| crystal | case | functional | remark | result |
|---|---|---|---|---|
| a-Ga-Zn-O (cation ratio Ga:Zn = 5:1) | Ga atom (bonded to 4 O; 3.23 Å from the defect) at interstitial H (charge -1; as a hydroxyl; nearest metals Ga at 2.4 Å, Ga at 2.5 Å, Ga at 2.8 Å, Ga at 3.0 Å and Ga at 3.2 Å) | LAK on r2SCAN geometries | such values missed their lab check; a learned potential made the glass; metals trap two of the electrons; includes a lasting rearrangement of the glass | quadrupole coupling C_Q of ⁷¹Ga -13.1 MHz |
| a-In-Ga-O (cation ratio In:Ga = 1:5) | Ga atom (bonded to 4 O; 3.67 Å from the defect) at an O vacancy (charge 0; the missing O was bonded to 1 In and 2 Ga; nearest metals In at 1.8 Å, Ga at 1.8 Å, Ga at 3.0 Å, Ga at 3.1 Å and Ga at 3.5 Å) | r2SCAN meta-GGA | such values missed their lab check; a learned potential made the glass; the sign means little, as η is near 1 | quadrupole coupling C_Q of ⁷¹Ga 19.2 MHz; field-gradient asymmetry η 0.93 |
| amorphous Ga2O3 | Ga atom (bonded to 4 O; to 5 O without the defect; 3.44 Å from the defect) at interstitial H (charge +1; as a hydroxyl; nearest metals Ga at 2.4 Å, Ga at 2.4 Å, Ga at 2.8 Å, Ga at 3.0 Å and Ga at 3.3 Å) | r2SCAN meta-GGA | such values missed their lab check; a learned potential made the glass; the sign means little, as η is near 1 | quadrupole coupling C_Q of ⁷¹Ga -5.8 MHz; field-gradient asymmetry η 0.97 |
| a-InGaZnO (In:Ga:Zn = 1:4:1) | Ga atom (bonded to 5 O; 2.53 Å from the defect) at interstitial H (charge +1; as a hydroxyl; nearest metals Ga at 2.5 Å, Ga at 2.5 Å, Ga at 2.8 Å, Ga at 2.8 Å and In at 3.0 Å) | r2SCAN meta-GGA | such values missed their lab check; a learned potential made the glass | quadrupole coupling C_Q of ⁷¹Ga -23.8 MHz; field-gradient asymmetry η 0.79 |
| a-In-Ga-O (cation ratio In:Ga = 2:1) | Ga atom (bonded to 5 O; 2.98 Å from the defect) at an O vacancy holding one H (charge -1; as H on metal; the missing O was bonded to 2 In and 1 Ga; nearest metals Ga at 1.9 Å, In at 2.1 Å, In at 2.3 Å, In at 3.2 Å and Ga at 3.3 Å) | r2SCAN meta-GGA | such values missed their lab check; a learned potential made the glass; metals trap two of the electrons, and in HSE06 such forms are almost never as stable as charge +1 | quadrupole coupling C_Q of ⁷¹Ga 9.6 MHz; field-gradient asymmetry η 0.34 |
| a-Ga-Zn-O (cation ratio Ga:Zn = 2:1) | Ga atom (with a share of the trapped electrons; neighbours O at 1.83, 1.86 and 1.91 Å; nearest metal Zn at 2.49 Å; 1.57 Å from the defect) at an O vacancy (charge 0; the missing O was bonded to 2 Ga and 1 Zn; nearest metals Ga at 1.5 Å, Ga at 1.6 Å, Zn at 1.6 Å, Zn at 3.7 Å and Ga at 3.8 Å) | r2SCAN meta-GGA | such values missed their lab check; a learned potential made the glass; the sign means little, as η is near 1 | quadrupole coupling C_Q of ⁷¹Ga 13.0 MHz; field-gradient asymmetry η 0.88 |
| a-Ga-Zn-O (cation ratio Ga:Zn = 1:5) | Ga atom (bonded to 4 O; 3.21 Å from the defect) at an O vacancy holding one H (charge -1; as H on metal; the missing O was bonded to 4 Zn; nearest metals Zn at 1.6 Å, Zn at 1.8 Å, Zn at 2.1 Å, Zn at 2.3 Å and Zn at 3.1 Å) | HSE06 on r2SCAN geometries | such values missed their lab check; a learned potential made the glass; it may ionize in a larger cell; metals trap two of the electrons, and in HSE06 such forms are almost never as stable as charge +1; the sign means little, as η is near 1 | quadrupole coupling C_Q of ⁷¹Ga 11.4 MHz |
| amorphous In-Ga-Zn oxide (In:Ga:Zn = 2:3:1) | Ga atom (bonded to 4 O; 3.10 Å from the defect) at interstitial H (charge +1; as a hydroxyl; nearest metals In at 2.5 Å, In at 2.6 Å, In at 2.8 Å, In at 2.9 Å and Ga at 3.1 Å) | LAK on r2SCAN geometries | such values missed their lab check; a learned potential made the glass | quadrupole coupling C_Q of ⁷¹Ga 15.7 MHz |
| a-InGaZnO (In:Ga:Zn = 1:2:1) | Ga atom (bonded to 5 O; 3.89 Å from the defect) at interstitial H (charge -1; as H on metal; nearest metals Ga at 1.7 Å, In at 2.1 Å, Zn at 3.5 Å, Ga at 3.6 Å and Ga at 3.8 Å) | HSE06 on r2SCAN geometries | such values missed their lab check; a learned potential made the glass; usually not the lowest form at this charge; includes a lasting rearrangement of the glass; the sign means little, as η is near 1 | quadrupole coupling C_Q of ⁷¹Ga -9.8 MHz |
| amorphous In-Ga-Zn oxide (In:Ga:Zn = 2:1:3) | Ga atom (with a share of the trapped electrons; neighbours O at 1.84, 1.92 and 1.95 Å; nearest metal In at 2.67 Å; 3.8 Å from the defect) at interstitial H (charge -1; as a hydroxyl; nearest metals In at 2.5 Å, In at 2.5 Å, Zn at 2.9 Å, In at 2.9 Å and Zn at 3.0 Å) | HSE06 on r2SCAN geometries | such values missed their lab check; a learned potential made the glass; metals trap two of the electrons, and in HSE06 such forms are almost never as stable as charge +1; includes a lasting rearrangement of the glass; the sign means little, as η is near 1 | quadrupole coupling C_Q of ⁷¹Ga -15.3 MHz; field-gradient asymmetry η 0.96 |
| a-InGaZnO (In:Ga:Zn = 3:2:1) | Ga atom (bonded to 4 O; 3.97 Å from the defect) at interstitial H (charge -1; as a hydroxyl; nearest metals Ga at 2.4 Å, In at 2.8 Å, In at 3.0 Å, In at 3.2 Å and Ga at 3.2 Å) | r2SCAN meta-GGA | such values missed their lab check; a learned potential made the glass; it may ionize in a larger cell; metals trap two of the electrons, and in HSE06 such forms are almost never as stable as charge +1; includes a lasting rearrangement of the glass | quadrupole coupling C_Q of ⁷¹Ga 16.0 MHz; field-gradient asymmetry η 0.79 |
| a-In-Ga-O (cation ratio In:Ga = 1:1) | Ga atom (bonded to 4 O; 2.54 Å from the defect) at an O vacancy with one H 3.3 Å away (charge -1; as H on metal; the missing O was bonded to 1 In and 2 Ga; the metals nearest to the vacant site are In at 1.5 Å, Ga at 1.7 Å, Ga at 2.7 Å, Ga at 3.5 Å and In at 3.7 Å) | LAK on r2SCAN geometries | such values missed their lab check; a learned potential made the glass; metals trap two of the electrons, and in HSE06 such forms are almost never as stable as charge +1 | quadrupole coupling C_Q of ⁷¹Ga 22.2 MHz |